r2SCAN with HSE06 band edges run on B-Nb2O5 [C2/c], phosphorus incorporated on the oxygen sublattice (PO), on the 4e site with 2 Nb neighbours at a mean 1.93 Å, in the growth that favours it most, with chemical potentials relative to the elements of -1 eV for P and -3.19 eV for O (remark: a lower state may be missing; an unsure finite-size correction; not checked against measurements) finished: charge-state +7 formation energy (EF at the VB maximum) = -18.54 eV, ΔHf (EF = E_VBM + Eg/2) = -4.32 eV
r²SCAN run on amorphous In-Ga-Zn oxide (In:Ga:Zn = 3:1:2), O atom (bonded to 2 In and 1 Zn; to 2 In and 2 Zn without the defect; 2.88 Å from the defect) at an O vacancy holding two H (charge 0; as two H on metals; the missing O was bonded to 2 In and 1 Ga; nearest metals In at 1.8 Å, Ga at 2.1 Å, In at 2.4 Å, Ga at 3.1 Å and Zn at 3.4 Å) (remark: such values missed their lab check; a learned potential made the glass; includes a lasting rearrangement of the glass; the sign means little, as η is near 1) finished: oxygen-17 quadrupolar coupling C_Q = 5.02 MHz, quadrupolar asymmetry parameter ηQ = 0.90
r²SCAN run on an extra Bi atom in amorphous Si3N4, charge +3, mean over cells' lowest sites (remark: a learned potential made the glass; the guest binds to a flaw of the glass in some cells) finished: atoms-in-molecules (AIM) charge on Bi = 1.69 e, total magnetic moment = 0 μ_B
harmonic transition-state theory on r2SCAN+rVV10//rev-vdW-DF2 run on fragmentation of surface-bound MoO(HCl)NCl3 into surface-bound MoONCl3 and HCl on the (001) face of beta-Mo2N terminated by molybdenum and nitrogen (remark: the same calculation in rev-vdW-DF2 missed its lab check on barriers; only an estimate, as no saddle converged) finished: log10 of the forward rate coefficient in s⁻¹ at 200 °C = 9.6, log10 of the forward rate coefficient in s⁻¹ at 300 °C = 10.1, log10 of the forward rate coefficient in s⁻¹ at 400 °C = 10.5
r²SCAN run on noncentrosymmetric orthorhombic Pca2₁ polymorph of Hf0.5Zr0.5O2, (101) film at -3% biaxial strain, one quasi-random Hf16Zr16O64 cell (remark: not checked against measurements) finished: average low-frequency dielectric constant at constant strain = 22.3, static dielectric constant normal to the film at fixed strain = 24.3, mean optical dielectric constant = 4.89, κ along the long axis a (static, fixed strain) = 19.9, εb at fixed strain (static) = 22.1, static relative permittivity εr along the polar c-axis at constant strain = 25.0
TASK on r2SCAN+rVV10 geometries run on a shorted capacitor of wurtzite AlN (0001) between W(110) electrodes, 8 cation planes thick, bcc W strained to fit the film, abrupt single-domain model (remark: the same calculation in r2SCAN+rVV10 missed its lab check; includes any change in the interface's bonding) finished: electron barrier with polarization pointing away from the electrode minus that with it pointing toward the electrode = -0.89 eV
LAK run on tetragonal Mg-Al compound MgAl2 [I4_1/amd], r2SCAN structure finished: Sharvin conductance per unit area through the (001) plane = 0.888 ×10¹⁵ S/m², Sharvin conductance per unit area through the (100) plane = 0.986 ×10¹⁵ S/m², Sharvin conductance per unit area through the (110) plane = 1.02 ×10¹⁵ S/m², Sharvin conductance per unit area through the (101) plane = 0.983 ×10¹⁵ S/m², Sharvin conductance per unit area through the (111) plane = 1.02 ×10¹⁵ S/m²
RPBE//rev-vdW-DF2 run on surface reaction CH2CC_ads → CH2_ads + C2_ads over Cu(111) finished: activation energy from the adsorbed reactant = 2.12 eV
harmonic transition-state theory on r2SCAN+rVV10//rev-vdW-DF2 run on the reaction HCOOH* → COOH* + H* on Mo(110) precovered with 7.1 F per nm², 1.12 nm² cell (remark: the same calculation in rev-vdW-DF2 missed its lab check on clean surfaces' barriers; the layer rearranges into a higher form than its reference, and a lower one may exist; the barrier may be too high, as the path starts above the reactants' lowest state) finished: log10 of the forward rate coefficient in s⁻¹ at 200 °C = 9.3, log10 of the forward rate coefficient in s⁻¹ at 300 °C = 10.0, log10 of the forward rate coefficient in s⁻¹ at 400 °C = 10.6
PBE0-D3(BJ)//ωB97X-D3(BJ) run on gas-phase dissociation V(OMe)2 → V(OMe) + OCH3 (remark: not checked against measurements) finished: bond dissociation energy D_0 = 4.61 eV
RPBE + transition-state theory with r2SCAN vibrations run on Ru vacancy on the Al/Ru-terminated (112) surface of Os2Al3-type Ru2Al3, ideal cut, lowest-energy termination (remark: the same calculation in r2SCAN missed its lab check on pure metals' adatoms; a lower path may exist; this ideal face wouldn't be stable in equilibrium; uses lower magnetic states in which it wasn't relaxed) finished: base-10 logarithm of the defect diffusion coefficient (cm²/s) across [-110] at 300 °C = -30.6
RPBE//rev-vdW-DF2 run on splitting of chemisorbed CH3Cl into adsorbed CH3 and a chlorine adatom on Al-terminated Al3Ti(110) (remark: not checked against measurements) finished: ΔE_rxn (species adsorbed separately) = -1.35 eV
r2SCAN+rVV10 run on polar orthorhombic (Pca21) Hf0.5Zr0.5O2 with Ca on 3.12% of the cation sites and compensating vacancies on 1.56% of the O sites, (111) film at +3% biaxial strain, one quasi-random Zr16Hf15CaO63 cell (remark: not checked against measurements) finished: average low-frequency dielectric constant at constant strain = 28.2, static dielectric constant normal to the film at fixed strain = 26.9, mean optical dielectric constant = 4.82, κ along the long axis a (static, fixed strain) = 22.0, εb at fixed strain (static) = 30.0, static relative permittivity εr along the polar c-axis at constant strain = 32.7
rev-vdW-DF2 run on the reaction Ru(cyclo[CH2CHCHCHCHCH])(CO)3* → Ru(CO)3* + cyclo[CH2CHCHCHCHCH]* on Ru(10-11) (remark: the barrier may be too low, as DFT didn't follow the whole path) finished: breaking Ru-C bond distance at the TS = 2.64 Å, rigid-slab imaginary frequency at the first-order saddle point, given as a positive number = 47 cm^-1, net Bader charge of the adsorbate at the transition state = -0.95 e, zero-point vibrational energy correction to the forward reaction barrier = -0.02 eV
PBEsol on r2SCAN geometries run on bare α-Al2O3(0001), recoil ejection of Al from the surface, kick 25° from the outward normal at a random open azimuth to the Al atom, which has 3 Al-O bonds to the surface and is outermost, 1.37 nm² cell at 0 K (remark: not checked against measurements) finished: neutral Al removal energy at frozen geometry = 14.70 eV
ωB97M-V//r2SCAN+rVV10 run on AlCl3 adsorbed on chlorinated monoclinic HfO2(-111), with 2.3 terminal Cl and 6.9 bridging Cl per nm², coverage 0.76 per nm², intact (remark: not checked against measurements) finished: adsorption energy using one-half the total energy of free Al2Cl6 as the zero = -0.37 eV
r²SCAN run on amorphous InGaZnO4 (cooled at 270 K/ps), metal atom (of those within 4 Å) whose 1s level changes most at interstitial H (charge +1) (remark: such values missed their lab check; a learned potential made the glass; some sites include a lasting rearrangement of the glass) finished: mean absolute ⁷¹Ga quadrupolar coupling constant C_Q over 12 sites where that atom is Ga = 17.7 MHz, ⁷¹Ga QCC magnitude (C_Q), min. of 12 sites where the metal is Ga = 6.8 MHz, absolute ⁷¹Ga C_Q (highest of 12 sites where that metal is Ga) = 28.1 MHz, 1σ site-to-site scatter of the unsigned ⁷¹Ga quadrupole coupling C_Q (e²qQ/h) for 12 sites where the atom in question is Ga = 6.4 MHz, size of the quadrupole coupling C_Q of ⁷¹Ga (mean over the 9 sites where it's bonded to 4 O) = 16.9 MHz, size of the quadrupole coupling C_Q of ⁷¹Ga (mean over the 3 sites where it's bonded to 5 O) = 20.1 MHz
GGA-PBEsol run on W, interstitial fluorine diffusion, path: the lowest for long-range travel (remark: this method missed its lab check) finished: migration energy Em at ΔV/V0 = -1.5% (hydrostatic) = 0.365 eV, migration energy Em at ΔV/V0 = +1.5% (hydrostatic) = 0.354 eV, minimum hopping barrier among orientations at ε_biaxial = -2% in the (110) plane = 0.291 eV, minimum hopping barrier among orientations at ε_biaxial = +2% in the (110) plane = 0.167 eV, diffusion barrier for the most favourable orientation under uniaxial [100] loading, strain -1% = 0.334 eV, diffusion barrier for the most favourable orientation under uniaxial [100] loading, strain +1% = 0.306 eV
r2SCAN+rVV10//rev-vdW-DF2 run on SiCl2OH* dissociation to SiClOH* and Cl* on Mo/Si-terminated t-MoSi2(110) (remark: not checked against measurements) finished: ΔE_rxn (species adsorbed separately) = -0.11 eV
r²SCAN run on ZrO2:(Lu,Nb) in the polar Pca2₁ phase, on 12.5% and 12.5% of cation sites respectively, stress-free, one quasi-random Zr24Lu4Nb4O64 cell, uniform polarization reversal with the polar and spacer layers swapping roles (remark: not checked against measurements; another path to the same state is lower) finished: energy barrier to polarisation reversal, ΔEb = 55.3 meV per formula unit
PBEsol + Boltzmann transport with a constant relaxation time run on CdI2-type HfTe2, r2SCAN structure (remark: the same calculation in r2SCAN missed its lab check on Hall coefficients for a constant mean free path; without dispersion, so weakly bound layers or chains may lie too far apart; it has a gap, or nearly one, in some functional, so may be no metal; the lattice has imaginary phonons at 295 K in one or more functionals; the mean Hall coefficient's sign depends on the scattering that is assumed; so anisotropic that a polycrystal's value can lie far from the mean) finished: ordinary Hall coefficient R0 at 295 K in a weak field parallel to a (negative for electron-like carriers) = -49.3 ×10⁻¹⁰ m³/C, low-field ordinary RH (295 K, H ∥ c) = 81.9 ×10⁻¹⁰ m³/C, orientation-averaged normal Hall coefficient at 295 K (low field, negative for n-type conduction) = -5.54 ×10⁻¹⁰ m³/C
LAK on r2SCAN geometries run on amorphous indium gallium zinc oxide with an atomic ratio of In:Ga:Zn = 1:1:4, O atom (neighbours Ga at 1.89 Å (which has 4 O), Zn at 1.99 Å (4 O), Zn at 2.02 Å (4 O), In at 2.34 Å (5 O); 2.91 Å from the defect) at an O vacancy (charge +1; the missing O was bonded to 1 In, 1 Ga and 1 Zn; nearest metals In at 1.9 Å, Zn at 2.2 Å, Ga at 2.8 Å, Zn at 3.1 Å and Zn at 3.3 Å) (remark: a learned potential made the glass; it may ionize in a larger cell; this form is never the stable one in HSE06) finished: s contribution to the local spin moment in the PAW sphere = 0.011 electrons, on-site p spin magnetisation within the PAW radius = 0.038 electrons
B2GP-PLYP-D3(BJ)//ωB97X-D3(BJ) run on dissociative ionization of gaseous SeF by electron impact to give Se + F⁺ + 2 e⁻ (remark: not checked against measurements) finished: thermochemical onset at 0 K = 20.71 eV
r2SCAN+rVV10 run on one Sb atom on free-standing monolayer 1H-MoSe2 with two neighbouring empty Se columns, at the transition state for passing through finished: vertical distance from the sheet midplane = 0.34 Å, atoms-in-molecules (AIM) charge on Sb = -0.28 e, m_Hirshfeld(Sb) = 0.05 μ_B, total magnetic moment = 1 μ_B, nearest-neighbor Sb–Mo distance = 2.54 Å, E_def(sheet) = 2.93 eV
r2SCAN+rVV10 run on a shorted capacitor of polar (Pca21) Hf0.5Zr0.5O2 (001) between Mo(110) electrodes, 8 cation planes thick, ordered alloy, at -1% biaxial strain, bcc Mo strained to fit the film, abrupt single-domain model, polarization counted from cubic fluorite, at the interface that the polarization points away from (remark: not checked against measurements) finished: number of contacts per unit area between film O and electrode Mo atoms = 18.0 per nm², min. contact length (film O to electrode Mo) = 2.06 Å, mean interfacial bond length between film O and electrode Mo = 2.16 Å, number of contacts per unit area between film Hf and electrode Mo atoms = 15.5 per nm², min. contact length (film Hf to electrode Mo) = 3.03 Å, mean interfacial bond length between film Hf and electrode Mo = 3.47 Å
ωB97X-D3(BJ) run on gaseous MoF(NH2)⁻, quartet, anion of: amidofluoromolybdenum (remark: a ground state's spin is unsure) finished: zero-point energy correction = 0.694 eV, lowest harmonic vibrational frequency = 71 cm^-1, harmonic wavenumber of the highest-frequency mode = 3612 cm^-1
r²SCAN run on added aluminum atom in amorphous SiO2 with OH/Si = 1/6, charge +1, mean over cells (remark: not checked against measurements; the glass is a bond-switching model; a lower path may be missing) finished: energy barrier to migrate 10 Å from the most stable site = 4.05 eV
RPBE//r2SCAN+rVV10 run on LaCl3(10-10), reaction La(PMe3)* + PMe3(g) → La(PMe3)2* at a top La atom (originally bonded to 8 Cl), 1.96 nm² cell (remark: not checked against measurements; a state may be metastable) finished: reaction energy of ligand uptake = 1.03 eV
GGA-PBEsol run on CrB-type ZrAl [Cmcm], r2SCAN structure, axes a < c < b finished: vF (Fermi-surface average) = 4.86 ×10⁵ m/s
optB88-vdW//rev-vdW-DF2 run on Ti(CH3)Cl3 adsorbed on Si-terminated C49-TiSi2(021) (axes a < c < b) (remark: the same calculation in rev-vdW-DF2 missed its lab check) finished: adsorption energy E_ads (negative = bound) = -0.57 eV, formation energy (reference phases: Ti(s), CH4(g), HCl(g), H2(g)) = -3.74 eV
r2SCAN+rVV10 run on unpassivated NiO(100) surface, reaction Ni* + Al(CH3)3(g) → [1 Al in Ni's place, with 1 CH3 adsorbed]* + Ni(CH3)2(g) at a top Ni atom (originally bonded to 5 O), 1.38 nm² cell (remark: not checked against measurements; another spin state is close in energy) finished: reaction energy ΔE of the surface conversion = -0.37 eV
HSE06 on r2SCAN geometries run on a-InZnO (In:Zn = 1:2), Zn atom (bonded to 4 O at 1.91 to 2.05 Å), defect-free, quenched sample 2 (remark: such values missed their lab check; a learned potential made the glass) finished: C_Q (e²qQ/h) of ⁶⁷Zn = 40.0 MHz